{"compound": "NiRu", "space_group": "R-3m", "system": "(11-20) face, film 5.2 angstroms in thickness", "method": "GGA-PBE", "electronic DOS in a window of about ±0.2 eV centered on the Fermi energy [states/eV per atom]": 2.160}